Relaxed structures from a DFT study of As on Ga's site at the perfect screw dislocation in GaP (F-43m)

They can include metastable forms and reference structures, such as a clean host or a free molecule. Learned potentials proposed many of the starting structures, and made any amorphous part.

The defect in the dipole's cell (AsGa287P288), relaxed in r2SCAN:
576
Lattice="20.4179 -18.8984 1.9269 19.8643 18.8984 -1.9277 0 0 15.4207" pbc="T T T"
Ga 28.942 9.831 -0.933
P 13.306 8.989 -0.726
P 26.703 9.089 -0.719
Ga 13.303 6.629 -0.648
Ga 15.531 9.789 -0.579
P 15.529 12.149 -0.555
Ga 24.45 13.033 -0.572
P 17.794 5.886 -0.48
P 24.48 5.939 -0.524
Ga 20.015 6.695 -0.459
P 20.006 9.055 -0.507
Ga 22.23 9.863 -0.541
P 22.224 12.225 -0.489
Ga 17.75 12.956 -0.462
Ga 17.824 3.528 -0.334
P 17.729 15.314 -0.329
Ga 19.94 16.134 -0.293
P 13.642 -0.489 0.048
Ga 15.792 0.363 -0.037
Ga 39.145 0.381 0.015
P 19.868 18.489 -0.039
P 26.831 -0.323 0.061
Ga 5.564 0.458 0.096
P 24.735 -3.487 0.387
Ga 13.577 -2.846 0.371
P 5.474 2.805 0.37
Ga 34.575 3.453 0.41
Ga 26.983 -2.704 0.491
As 28.965 0.511 0.522
P 32.359 2.599 0.594
Ga 7.699 3.556 0.608
Ga 11.348 -6.058 0.745
P 11.395 -3.739 0.664
P 7.7 5.927 0.71
P 29.218 -6.659 0.8
Ga 30.072 6.678 0.878
P 9.936 9.043 0.942
P 30.079 9.042 0.948
Ga 9.931 6.675 1.025
P 9.088 -6.706 1.075
Ga 31.427 -5.847 1.111
Ga 12.173 9.802 1.146
P 31.392 -3.436 1.154
P 27.816 6.01 1.197
Ga 25.586 9.883 1.246
P 12.238 2.676 1.296
Ga 27.791 3.688 1.35
P 14.438 5.854 1.321
P 25.589 12.249 1.31
Ga 16.663 6.655 1.424
Ga 23.359 6.727 1.409
P 16.656 9.016 1.365
P 23.357 9.088 1.373
Ga 18.88 9.822 1.419
Ga 14.399 12.939 1.353
P 4.556 -3.501 1.516
Ga 33.648 -2.789 1.49
Ga 6.768 -2.665 1.451
P 10.305 -0.556 1.505
Ga 14.453 3.492 1.471
P 21.138 5.916 1.478
P 18.872 12.182 1.459
Ga 21.092 12.992 1.461
P 18.948 2.738 1.63
P 25.604 2.803 1.57
Ga 21.16 3.556 1.62
P 21.062 15.35 1.606
P 33.484 -0.441 1.77
Ga 12.443 0.352 1.848
P 23.406 -0.384 1.931
Ga 2.195 0.419 1.922
Ga 19.03 0.385 1.904
Ga 25.577 0.442 1.89
Ga 35.74 0.353 1.905
P 16.825 -0.438 1.953
P 6.689 -0.326 2.002
P 19.221 -16.161 2.199
Ga 21.436 -15.341 2.215
P 21.34 -3.55 2.208
Ga 16.887 -2.795 2.192
P 14.674 -3.609 2.317
Ga 23.555 -2.732 2.25
P 35.725 2.7 2.289
Ga 4.359 3.584 2.309
P 21.413 -12.98 2.351
Ga 16.93 -12.258 2.395
Ga 23.636 -12.174 2.423
P 16.928 -9.893 2.447
Ga 19.154 -9.082 2.398
P 19.147 -6.72 2.352
Ga 14.682 -5.969 2.445
Ga 21.369 -5.909 2.356
P 14.702 -13.071 2.493
P 23.635 -9.81 2.453
P 25.865 -6.637 2.512
P 28.129 -3.479 2.542
Ga 10.198 -2.804 2.501
Ga 25.861 -9.002 2.58
P 8.825 2.884 2.622
Ga 31.231 3.513 2.64
Ga 12.455 -9.116 2.655
P 12.46 -6.759 2.669
Ga 28.105 -5.863 2.683
P 31.216 5.877 2.739
Ga 8.746 0.563 2.896
Ga 28.948 9.853 2.926
P 32.589 -6.733 3.037
P 11.078 5.87 3.018
Ga 7.963 -5.865 3.062
Ga 28.724 0.688 3.134
Ga 11.078 3.498 3.12
P 13.298 9.016 3.121
P 7.987 -3.488 3.22
Ga 30.347 -2.779 3.191
P 28.963 2.982 3.234
Ga 13.306 6.65 3.204
Ga 26.695 6.756 3.171
P 26.705 9.111 3.153
P 24.474 5.954 3.338
P 20.004 9.048 3.348
Ga 15.528 9.798 3.273
Ga 22.228 9.857 3.315
P 15.523 12.159 3.293
Ga 24.448 13.025 3.278
P 34.808 -3.6 3.393
P 17.788 5.875 3.376
Ga 20.01 6.687 3.396
P 22.223 12.218 3.365
Ga 17.746 12.962 3.39
Ga 37.022 -2.792 3.535
Ga 3.41 -2.726 3.5
P 15.589 2.7 3.46
Ga 17.811 3.514 3.523
Ga 24.48 3.598 3.482
P 17.723 15.322 3.522
P 22.274 2.776 3.573
Ga 19.936 16.139 3.563
P 3.269 -0.38 3.828
P 36.953 -0.436 3.771
P 26.734 -0.332 3.836
Ga 15.633 0.354 3.823
Ga 22.326 0.422 3.837
Ga 39.161 0.383 3.834
P 19.854 18.494 3.821
P 13.386 -0.461 3.922
P 20.141 -0.41 3.856
Ga 5.449 0.425 3.915
Ga 32.57 0.359 3.859
P 22.562 -16.126 4.12
P 18.009 -3.585 4.133
Ga 20.22 -2.765 4.108
Ga 18.083 -15.387 4.156
P 24.69 -3.504 4.239
Ga 13.527 -2.812 4.225
P 30.419 -0.535 4.235
P 5.486 2.795 4.226
P 18.061 -13.024 4.301
Ga 20.285 -12.212 4.286
P 20.279 -9.849 4.328
P 22.497 -6.678 4.309
Ga 18.03 -5.944 4.274
Ga 26.907 -2.684 4.326
Ga 34.595 3.49 4.28
P 24.757 -12.956 4.356
Ga 15.813 -9.112 4.391
Ga 22.505 -9.041 4.365
P 15.81 -6.752 4.358
Ga 24.722 -5.869 4.398
Ga 13.59 -12.269 4.464
Ga 26.982 -12.168 4.527
P 13.59 -9.912 4.534
P 26.983 -9.81 4.53
P 11.28 -3.512 4.5
P 32.379 2.677 4.46
Ga 7.689 3.67 4.504
Ga 11.3 -5.907 4.593
P 7.682 6 4.579
Ga 29.22 -9.063 4.748
P 29.229 -6.701 4.664
Ga 30.067 6.679 4.733
P 9.941 9.042 4.801
P 30.078 9.043 4.8
P 9.08 -6.676 4.937
Ga 9.935 6.681 4.88
Ga 31.491 -6.044 4.97
P 31.536 -3.72 5.025
Ga 12.181 9.779 5.032
P 27.822 5.974 5.072
Ga 25.574 9.894 5.109
P 12.226 2.63 5.182
Ga 27.811 3.623 5.221
P 14.43 5.841 5.175
P 16.653 9.013 5.217
P 23.351 9.088 5.233
P 25.574 12.25 5.174
Ga 14.41 12.923 5.221
Ga 33.722 -2.841 5.343
Ga 6.787 -2.701 5.28
Ga 14.446 3.47 5.337
P 21.133 5.918 5.336
Ga 16.657 6.649 5.279
Ga 23.352 6.728 5.272
Ga 18.879 9.822 5.273
P 18.872 12.184 5.311
Ga 21.096 12.996 5.314
P 4.562 -3.515 5.365
P 25.6 2.815 5.416
Ga 8.718 0.52 5.514
P 18.944 2.739 5.486
Ga 21.155 3.56 5.481
P 21.07 15.357 5.456
P 33.769 -0.486 5.66
Ga 19.014 0.384 5.736
Ga 25.63 0.466 5.725
P 6.579 -0.375 5.791
P 16.819 -0.444 5.753
P 23.438 -0.37 5.793
Ga 2.195 0.418 5.804
Ga 35.927 0.357 5.765
Ga 12.356 0.317 5.919
P 19.222 -16.163 6.048
Ga 16.878 -2.798 6.035
Ga 21.437 -15.347 6.065
P 14.667 -3.615 6.142
P 21.339 -3.545 6.071
Ga 23.552 -2.722 6.115
P 35.756 2.698 6.138
Ga 4.357 3.582 6.149
P 21.413 -12.987 6.203
P 19.148 -6.715 6.212
Ga 21.37 -5.906 6.216
Ga 16.939 -12.245 6.254
Ga 23.636 -12.18 6.278
P 16.933 -9.883 6.308
P 23.629 -9.819 6.306
Ga 19.157 -9.077 6.257
Ga 14.681 -5.974 6.287
P 14.713 -13.045 6.358
Ga 25.858 -9.029 6.431
P 25.851 -6.667 6.359
P 28.086 -3.524 6.352
P 8.82 2.76 6.412
Ga 12.453 -9.115 6.478
P 12.453 -6.755 6.466
Ga 28.085 -5.89 6.524
P 30.419 -0.567 6.536
Ga 31.178 3.503 6.515
Ga 10.198 -2.896 6.57
P 31.203 5.871 6.594
Ga 30.343 -2.901 6.838
Ga 28.943 9.84 6.784
P 32.605 -6.768 6.948
Ga 7.944 -5.875 6.932
P 10.293 -0.571 6.912
P 11.064 5.864 6.872
Ga 11.038 3.498 6.951
Ga 26.688 6.766 7.013
P 13.306 8.985 6.986
P 26.699 9.113 7.005
P 7.949 -3.513 7.108
P 28.955 2.785 7.073
Ga 13.303 6.626 7.063
Ga 15.531 9.785 7.131
Ga 24.449 13.033 7.144
P 17.794 5.887 7.234
P 24.475 5.95 7.194
P 20.005 9.057 7.206
Ga 22.229 9.866 7.174
P 15.531 12.144 7.156
P 22.222 12.227 7.225
Ga 17.751 12.954 7.248
P 34.825 -3.618 7.276
P 15.615 2.708 7.324
Ga 24.491 3.591 7.346
Ga 20.015 6.696 7.256
Ga 37.033 -2.801 7.402
Ga 3.422 -2.719 7.351
P 22.277 2.776 7.429
Ga 17.824 3.529 7.382
P 17.733 15.313 7.384
Ga 19.943 16.134 7.418
Ga 32.498 0.313 7.515
P 3.347 -0.369 7.69
P 20.112 -0.406 7.711
P 26.697 -0.382 7.677
P 36.984 -0.447 7.675
Ga 15.796 0.365 7.68
Ga 22.313 0.42 7.683
Ga 39.171 0.383 7.714
P 19.87 18.489 7.674
P 13.645 -0.487 7.763
Ga 5.564 0.457 7.807
Ga 28.83 0.534 7.906
P 22.558 -16.124 7.978
Ga 18.101 -15.376 8.012
P 17.991 -3.578 7.988
Ga 20.205 -2.762 7.963
Ga 20.292 -12.21 8.14
Ga 18.02 -5.939 8.13
P 24.697 -3.522 8.089
Ga 13.579 -2.844 8.084
P 5.474 2.804 8.081
Ga 34.586 3.461 8.118
P 18.071 -13.018 8.156
P 24.758 -12.956 8.215
P 20.282 -9.85 8.183
Ga 15.803 -9.107 8.249
Ga 22.506 -9.044 8.22
P 15.797 -6.744 8.215
P 22.497 -6.684 8.164
Ga 24.722 -5.881 8.249
Ga 26.922 -2.712 8.18
Ga 13.576 -12.257 8.323
P 32.364 2.622 8.278
Ga 7.698 3.554 8.319
Ga 26.978 -12.153 8.411
P 13.571 -9.888 8.39
P 26.982 -9.798 8.399
P 11.397 -3.736 8.376
P 7.698 5.925 8.422
P 29.224 -6.69 8.512
Ga 11.351 -6.054 8.457
Ga 29.225 -9.055 8.605
Ga 30.077 6.683 8.589
Ga 9.93 6.671 8.738
P 9.935 9.037 8.657
P 30.082 9.046 8.661
P 9.089 -6.699 8.788
Ga 31.458 -5.944 8.819
P 31.463 -3.575 8.851
P 27.826 5.999 8.905
Ga 12.175 9.787 8.869
P 12.237 2.678 9.009
Ga 27.839 3.668 9.004
P 14.435 5.858 9.037
Ga 25.587 9.885 8.973
P 25.589 12.251 9.03
Ga 16.661 6.657 9.137
Ga 23.36 6.731 9.127
P 16.653 9.018 9.079
P 23.356 9.091 9.089
Ga 18.877 9.824 9.132
Ga 14.401 12.929 9.067
P 4.554 -3.501 9.231
Ga 33.689 -2.819 9.189
Ga 6.767 -2.665 9.164
P 10.304 -0.554 9.216
Ga 14.452 3.495 9.185
P 21.14 5.918 9.194
P 18.868 12.184 9.173
Ga 21.088 12.994 9.174
P 18.951 2.739 9.348
P 25.635 2.792 9.258
Ga 21.164 3.557 9.34
P 21.058 15.352 9.322
P 33.591 -0.468 9.468
P 23.42 -0.383 9.645
Ga 35.813 0.35 9.6
Ga 2.196 0.418 9.634
Ga 12.442 0.353 9.561
Ga 19.037 0.387 9.635
Ga 25.605 0.419 9.574
P 16.83 -0.435 9.675
P 6.686 -0.326 9.715
P 19.227 -16.161 9.908
Ga 21.439 -15.34 9.925
P 21.337 -3.55 9.919
Ga 16.89 -2.793 9.909
P 14.676 -3.607 10.031
Ga 23.552 -2.732 9.959
P 35.733 2.696 9.995
Ga 4.359 3.584 10.02
P 21.413 -12.981 10.061
Ga 16.934 -12.255 10.106
Ga 23.635 -12.177 10.134
Ga 19.154 -9.082 10.109
P 19.146 -6.72 10.063
Ga 21.367 -5.909 10.067
P 14.706 -13.065 10.201
P 16.929 -9.891 10.158
P 23.633 -9.814 10.163
P 25.862 -6.649 10.216
Ga 14.684 -5.967 10.158
P 28.131 -3.501 10.211
Ga 10.198 -2.803 10.213
Ga 25.858 -9.008 10.29
P 8.824 2.884 10.334
Ga 31.227 3.489 10.347
Ga 12.458 -9.112 10.367
P 12.462 -6.756 10.382
Ga 28.1 -5.868 10.379
P 31.221 5.859 10.442
Ga 28.946 0.532 10.454
Ga 8.744 0.563 10.607
Ga 28.949 9.847 10.639
P 11.076 5.872 10.732
P 32.594 -6.756 10.773
Ga 7.963 -5.864 10.777
Ga 30.388 -2.85 10.795
Ga 11.076 3.499 10.832
P 13.294 9.02 10.848
P 7.988 -3.487 10.933
P 28.99 2.84 10.867
Ga 13.304 6.653 10.922
Ga 26.715 6.719 10.887
P 26.714 9.085 10.87
P 24.485 5.945 11.047
Ga 15.526 9.8 10.988
Ga 22.226 9.859 11.028
P 15.517 12.161 11.014
Ga 24.446 13.027 10.992
P 34.813 -3.612 11.112
P 17.786 5.876 11.088
Ga 20.008 6.69 11.108
P 20.002 9.05 11.06
P 22.221 12.219 11.077
Ga 17.74 12.964 11.106
Ga 37.024 -2.796 11.249
Ga 3.406 -2.726 11.215
P 15.589 2.701 11.172
Ga 17.811 3.516 11.236
Ga 24.511 3.586 11.168
P 17.713 15.324 11.244
P 22.3 2.773 11.285
Ga 19.927 16.14 11.28
P 3.265 -0.38 11.543
P 36.959 -0.44 11.497
P 26.891 -0.327 11.459
Ga 32.628 0.324 11.516
Ga 15.631 0.354 11.538
P 19.844 18.495 11.545
P 30.539 -0.66 11.634
P 13.384 -0.462 11.635
P 20.179 -0.405 11.582
Ga 5.446 0.426 11.628
Ga 22.382 0.418 11.566
Ga 39.163 0.382 11.553
P 22.563 -16.125 11.831
P 18.017 -3.582 11.847
Ga 20.231 -2.762 11.823
Ga 18.088 -15.385 11.866
P 24.711 -3.499 11.934
Ga 13.526 -2.813 11.937
P 5.486 2.797 11.937
P 18.064 -13.022 12.012
Ga 20.287 -12.21 11.997
P 20.281 -9.847 12.039
P 22.502 -6.674 12.017
Ga 18.034 -5.942 11.986
Ga 26.933 -2.667 11.997
Ga 34.593 3.479 11.99
P 24.757 -12.955 12.068
Ga 15.814 -9.113 12.103
Ga 22.507 -9.038 12.075
P 15.813 -6.752 12.07
Ga 24.729 -5.863 12.1
Ga 13.591 -12.275 12.175
Ga 26.982 -12.166 12.238
P 13.591 -9.917 12.245
P 26.982 -9.808 12.242
P 11.28 -3.514 12.212
P 32.384 2.643 12.157
Ga 7.688 3.673 12.215
Ga 11.3 -5.91 12.306
P 7.682 6.004 12.29
P 29.225 -6.693 12.371
Ga 30.073 6.656 12.435
Ga 29.218 -9.053 12.458
P 30.078 9.024 12.51
P 9.937 9.054 12.513
P 9.081 -6.682 12.649
Ga 9.934 6.689 12.592
Ga 31.482 -6.025 12.695
P 31.512 -3.708 12.734
P 27.854 5.883 12.781
Ga 12.172 9.803 12.755
Ga 25.577 9.885 12.814
P 12.224 2.629 12.892
Ga 27.858 3.49 12.885
P 14.43 5.84 12.888
P 16.652 9.014 12.929
P 23.353 9.082 12.941
P 25.575 12.243 12.882
Ga 14.398 12.937 12.939
Ga 33.699 -2.846 13.048
Ga 6.786 -2.701 12.992
Ga 14.444 3.47 13.047
P 21.136 5.916 13.044
Ga 16.656 6.651 12.99
Ga 23.356 6.72 12.976
Ga 18.877 9.823 12.984
P 18.871 12.185 13.022
Ga 21.094 12.997 13.025
P 4.561 -3.514 13.078
P 25.625 2.803 13.118
Ga 8.716 0.521 13.225
P 18.95 2.738 13.193
Ga 21.164 3.558 13.182
P 21.069 15.358 13.168
P 33.743 -0.498 13.384
Ga 19.022 0.382 13.445
Ga 25.802 0.468 13.375
P 6.578 -0.374 13.502
P 16.825 -0.445 13.462
P 23.565 -0.364 13.517
Ga 35.898 0.345 13.488
Ga 2.188 0.419 13.52
Ga 12.352 0.316 13.629
Ga 16.881 -2.799 13.745
P 19.222 -16.162 13.76
Ga 21.436 -15.345 13.777
P 21.366 -3.536 13.782
Ga 23.59 -2.718 13.818
P 21.415 -12.984 13.915
P 19.157 -6.711 13.923
Ga 21.382 -5.898 13.926
P 14.668 -3.618 13.853
P 35.75 2.691 13.852
Ga 4.356 3.585 13.86
Ga 16.938 -12.247 13.965
Ga 23.638 -12.175 13.989
P 16.934 -9.884 14.019
P 23.633 -9.813 14.017
Ga 19.16 -9.074 13.968
Ga 14.68 -5.978 13.997
P 28.092 -3.488 14.044
P 30.26 -0.389 13.952
P 14.713 -13.054 14.068
Ga 25.861 -9.017 14.14
P 25.859 -6.651 14.066
P 8.82 2.761 14.123
Ga 12.451 -9.124 14.188
P 12.452 -6.763 14.177
Ga 28.089 -5.856 14.226
Ga 31.2 3.45 14.236
Ga 10.197 -2.898 14.28
P 31.185 5.832 14.306
Ga 30.32 -2.708 14.474
Ga 7.943 -5.878 14.641
P 10.29 -0.573 14.621
P 11.064 5.867 14.581
P 32.587 -6.735 14.681
Ga 11.038 3.5 14.66
Ga 26.7 6.735 14.701
P 7.948 -3.515 14.817
P 28.941 2.717 14.912
P 34.795 -3.606 14.999
P 15.615 2.705 15.03
Ga 24.497 3.581 15.047
Ga 37.007 -2.798 15.121
Ga 3.42 -2.716 15.062
P 22.283 2.772 15.131
Ga 32.328 0.267 15.178
P 3.347 -0.367 15.401
P 20.136 -0.405 15.409
P 36.948 -0.446 15.409
Ga 22.347 0.416 15.369
P 22.557 -16.122 15.689
Ga 18.094 -15.379 15.724
P 17.998 -3.579 15.697
Ga 20.215 -2.761 15.668
Ga 18.021 -5.941 15.839
P 18.071 -13.019 15.867
P 24.76 -12.951 15.925
Ga 20.293 -12.207 15.851
P 20.288 -9.844 15.893
Ga 22.514 -9.034 15.931
P 15.796 -6.749 15.925
P 22.513 -6.669 15.875
Ga 13.567 -12.279 16.035
Ga 15.799 -9.115 15.959
Ga 24.742 -5.859 15.959
Ga 26.98 -12.144 16.122
P 13.564 -9.904 16.1
P 26.985 -9.786 16.109
Ga 29.226 -9.033 16.315
